Crystal; Space group; Theory; Remark; Result
Rh2Ir7C; R3m; time-dependent r²SCAN; -; position of the main maximum of −Im(1/ε) in TD-DFT 33.7 eV
LiAuTe; F-43m; r²SCAN+rVV10; -; calculated E_g 0.00 eV
BaCu2; #164; r2SCAN; -; V/N 26.9 Å³ per atom
TlCuZrSe3; Cmcm; r2SCAN; -; average electron effective mass 0.70 m₀
ErMgGa; #189; r2SCAN; 4f moments left out; magnetic moment 0.00 μB per atom
NaAgY2S4; #10; r2SCAN; -; "high-frequency relative permittivity 5.72; lowest optic-mode frequency ω_opt,min 20 cm-1; highest zone-centre vibrational frequency including the LO shift 322 cm-1; partial-Hessian vibrational wavenumber of Ag (other atoms frozen) 37 cm-1"
SrAlSnH; #156; r2SCAN; -; V/N 22.4 Å³ per atom
LiRh6SiP3; #187; r2SCAN; -; V/N 13.6 Å³ per atom
RaBa3N; #63; r2SCAN; -; formation enthalpy -0.30 eV per atom
Ba5Tl2In3Pb; #187; r2SCAN; -; magnetic moment 0.00 μB per atom
Pa3Ni6Ga5; #71; r2SCAN; -; formation enthalpy -0.45 eV per atom
Ra2LaI2Br5; #11; r²SCAN+rVV10; -; magnetic moment 0.00 μB per atom